First-principles data

diamond cubic Si (Fd-3m), Al on Si's site next to interstitial Fe, charge 0, spin 3/2, about Cs symmetry, nucleus: Si with 3 Si at 2.34 to 2.35 Å, 1 Al at 2.47 Å and 1 Fe at 2.76 Å, 2.76 Å from the atom with the most spin, mean of 2 alike / PBEsol on HSE06 geometries / integrated spin magnetization in the atom's Voronoi volume 0.018 electrons